crystal; functional; d(C–N) at the transition state for the bond being cleaved [Å]; magnitude of the imaginary frequency at the transition state in the rigid-slab approximation [cm⁻¹]; q_Bader(ads) at the TS [e]; ZPE correction to Ea,fwd [eV]
elementary step N(CH₃)₂* → CH₃N* + CH₃* on Al-terminated γ-phase TiAl(110); rev-vdW-DF2; 2.12; 543; -1.31; -0.13